DFT results

With PBEsol, we obtain for Co₈Ni₁₂Al₃B₆ (Fm-3m, No. 225) a volume per atom of 9.5 Å^3/atom. Calculations on Rb3K5O4 (P-43m) with DD-r²SCANH with spin-orbit coupling yield a calculated bandgap of 4.36 eV. With r2SCAN, we obtain for LiAlSi₂N₄ (Pc, No. 7) a theoretical density of 3.13 g/cm^3, a decomposition energy (negative if stable) of 2 meV atom⁻¹ and a cohesive energy of the solid of 5.60 eV/atom. Calculations on hexagonal Laves phase ZrV₂ with r2SCAN yield a largest atom-resolved magnetic moment of 1.40 μ_B, a magnetization of 0.23 T and a Fermi-level spin polarization magnitude of 16 %. Calculations on UTi₂O₆ (C2/m, No. 12) with PBE yield a total magnetic moment per atom of 0.22 μB per atom. Calculations on La₃Zn₃SbSi₂O₁₄ (P321, No. 150) with HSE06 yield a ΔHf of -2.64 eV/atom. With HSE06, we obtain for Cs₃Al₂H₅ (Amm2, No. 38) a total magnetic moment per atom of 0.00 μB per atom. Calculations on DyIr₂B₂ (Fddd, No. 70) with PBE yield a theoretical density of 12.85 g/cm^3 and a D(EF) of 0.46 per eV per atom. Calculations on Mg₄Ag₇Ga₅ (P-43m, No. 215) with PBE yield a volume per atom of 17.9 Å^3/atom. With r²SCAN+U, we obtain for Cs₂InCrCl₆ (Cmmm, No. 65) a total magnetic moment per atom of 0.00 μB per atom. With PBE, we obtain for elpasolite K₂LiGaF₆ (Fm-3m, No. 225) a total magnetic moment per atom of 0.00 μB per atom. Measurements on Li2Si2O5 (amorphous) find a shear modulus of 30 GPa and a Young's modulus of 81.1 GPa. Calculations on lithium disilicate (P-4, No. 81) with r2SCAN yield a modulus of elasticity in shear of 35 GPa and an E of 88 GPa. With r2SCAN, we obtain for TlMnRhSe₃ (R3m, No. 160) a calculated minimum direct energy gap of 0.59 eV. Calculations on CsTlI₂ (Fm-3m, No. 225) with HSEsol yield a calculated minimum direct energy gap of 3.80 eV, a calculated band gap including spin-orbit coupling of 3.15 eV, a theoretical density of 6.05 g/cm^3 and a decomposition energy (negative if stable) of 33 meV atom⁻¹. With PBE, we obtain for ScIrZn₂ (F-43m, No. 216) a calculated bandgap of 0.00 eV. Calculations on TiV₆Os (Pm-3, No. 200) with r2SCAN yield a volume per atom of 13.8 Å^3/atom. With PBE, we obtain for MoB₂O₆ (I4₁, No. 80) a ΔHf of -2.12 eV/atom. With a test of r²SCAN+rVV10's magnetic order (no splitting calculated), we obtain for Tl₂CuMnFeS₄ (P4₂22, No. 93) an average altermagnetic spin splitting (HSE06) of 0.000 eV. With r2SCAN, we obtain for Th₂HfO₆ (P-3m1, No. 164) a ΔHf of -3.96 eV/atom. With r2SCAN, we obtain for potassium tetrafluoropalladate(II) (C2/m, No. 12) a theoretical density of 3.60 g/cm^3, a decomposition energy (negative if stable) of -30 meV atom⁻¹ and a cohesive energy of the solid of 3.72 eV/atom. With r2SCAN, we obtain for LuY2Pt2 (P4/mbm) a ΔHf of -1.14 eV/atom. Calculations on NiVO₃ (I4mm, No. 107) with r2SCAN yield a largest atom-resolved magnetic moment of 1.55 μ_B and a magnetization of 0.00 T. Calculations on KNi₂F₈ (P-1, No. 2) with r²SCAN+rVV10 (remark: the magnetic order is undecided) yield a total magnetic moment per atom of 0.09 μB per atom. With r2SCAN, we obtain for Li2BeO2 (Fdd2) a volume per atom of 7.3 Å^3/atom.